DFT results

Formula, Space group, Functional, Result
Sc₃Te₄, #139, r²SCAN, elongation of the equilibrium crystal shape 1.49; equilibrium crystal shape (ECS) flatness 1; fraction of the Wulff shape covered by the predominant {hkl} family 68 %; average surface energy γ_avg of the Wulff particle 0.357 J/m2; energy of formation for a particle 5 nanometres in size -1.276 eV/atom; Wulff crystal sphericity 0.80
monoclinic Fe₂S₃O₁₂, -, r2SCAN+U, elongation of the equilibrium crystal shape 1.224; equilibrium crystal shape (ECS) flatness 1.11; fraction of the Wulff shape covered by the predominant {hkl} family 35 %; average surface energy γ_avg of the Wulff particle 0.60 J/m2; energy of formation for a particle 5 nanometres in size -1.541 eV/atom; Wulff crystal sphericity 0.89
NaMnSe₂O₈, #12, r²SCAN, elongation of the equilibrium crystal shape 1.08; equilibrium crystal shape (ECS) flatness 1.51; fraction of the Wulff shape covered by the predominant {hkl} family 39 %; average surface energy γ_avg of the Wulff particle 0.32 J/m2; energy of formation for a particle 5 nanometres in size -1.146 eV/atom; Wulff crystal sphericity 0.851
Mo2N, I41/amd, r²SCAN, elongation of the equilibrium crystal shape 1; equilibrium crystal shape (ECS) flatness 1.016; fraction of the Wulff shape covered by the predominant {hkl} family 26 %; average surface energy γ_avg of the Wulff particle 2.19 J/m2; energy of formation for a particle 5 nanometres in size -0.111 eV/atom; Wulff crystal sphericity 0.94
Al₂MgSiN₄, #121, r2SCAN+rVV10, elongation of the equilibrium crystal shape 1; equilibrium crystal shape (ECS) flatness 1.011; fraction of the Wulff shape covered by the predominant {hkl} family 63 %; average surface energy γ_avg of the Wulff particle 2.60 J/m2; energy of formation for a particle 5 nanometres in size -1.284 eV/atom; Wulff crystal sphericity 0.91
Sc4GaTe3, P2/c, r2SCAN+rVV10, elongation of the equilibrium crystal shape 1.04; equilibrium crystal shape (ECS) flatness 1.04; fraction of the Wulff shape covered by the predominant {hkl} family 51 %; average surface energy γ_avg of the Wulff particle 0.738 J/m2; energy of formation for a particle 5 nanometres in size -1.027 eV/atom; Wulff crystal sphericity 0.85
In₂SbSe, #141, r2SCAN+rVV10, elongation of the equilibrium crystal shape 1; equilibrium crystal shape (ECS) flatness 1.17; fraction of the Wulff shape covered by the predominant {hkl} family 32 %; average surface energy γ_avg of the Wulff particle 0.52 J/m2; energy of formation for a particle 5 nanometres in size -0.257 eV/atom; Wulff crystal sphericity 0.90
ZnYCsTe₃, #63, r2SCAN+rVV10, elongation of the equilibrium crystal shape 1.14; equilibrium crystal shape (ECS) flatness 1.37; fraction of the Wulff shape covered by the predominant {hkl} family 42 %; average surface energy γ_avg of the Wulff particle 0.37 J/m2; energy of formation for a particle 5 nanometres in size -1.200 eV/atom; Wulff crystal sphericity 0.88
Bi₂SmO₄Cl, #123, r²SCAN, elongation of the equilibrium crystal shape 1; equilibrium crystal shape (ECS) flatness 1.95; average surface energy γ_avg of the Wulff particle 0.55 J/m2; energy of formation for a particle 5 nanometres in size -2.120 eV/atom; Wulff crystal sphericity 0.85
InSb-IV, #63, r2SCAN+rVV10, elongation of the equilibrium crystal shape 1.12; equilibrium crystal shape (ECS) flatness 1.016; fraction of the Wulff shape covered by the predominant {hkl} family 26 %; average surface energy γ_avg of the Wulff particle 0.50 J/m2; energy of formation for a particle 5 nanometres in size 0.053 eV/atom; Wulff crystal sphericity 0.89
NiAs-type BaO, -, r²SCAN, elongation of the equilibrium crystal shape 1.01; equilibrium crystal shape (ECS) flatness 1; fraction of the Wulff shape covered by the predominant {hkl} family 42 %; average surface energy γ_avg of the Wulff particle 0.68 J/m2; energy of formation for a particle 5 nanometres in size -2.636 eV/atom; Wulff crystal sphericity 0.96
In₆PtSr, #123, r2SCAN+rVV10, elongation of the equilibrium crystal shape 1; equilibrium crystal shape (ECS) flatness 1.17; fraction of the Wulff shape covered by the predominant {hkl} family 38 %; average surface energy γ_avg of the Wulff particle 0.82 J/m2; energy of formation for a particle 5 nanometres in size -0.306 eV/atom; Wulff crystal sphericity 0.95
UB₁₂, #225, r²SCAN, elongation of the equilibrium crystal shape 1; equilibrium crystal shape (ECS) flatness 1; average surface energy γ_avg of the Wulff particle 3.10 J/m2; energy of formation for a particle 5 nanometres in size -0.092 eV/atom; Wulff crystal sphericity 0.98
Cu₃SbSe₄, #121, r2SCAN+rVV10, elongation of the equilibrium crystal shape 1; equilibrium crystal shape (ECS) flatness 1.05; fraction of the Wulff shape covered by the predominant {hkl} family 50 %; average surface energy γ_avg of the Wulff particle 0.445 J/m2; energy of formation for a particle 5 nanometres in size -0.137 eV/atom; Wulff crystal sphericity 0.94
GdCu2, Imma, r²SCAN, elongation of the equilibrium crystal shape 1.07; equilibrium crystal shape (ECS) flatness 1.143; fraction of the Wulff shape covered by the predominant {hkl} family 40 %; average surface energy γ_avg of the Wulff particle 1.23 J/m2; energy of formation for a particle 5 nanometres in size -0.027 eV/atom; Wulff crystal sphericity 0.95
MgGeF₆, #148, r²SCAN, elongation of the equilibrium crystal shape 1.06; equilibrium crystal shape (ECS) flatness 1; fraction of the Wulff shape covered by the predominant {hkl} family 99 %; average surface energy γ_avg of the Wulff particle 0.48 J/m2; energy of formation for a particle 5 nanometres in size -3.087 eV/atom; Wulff crystal sphericity 0.81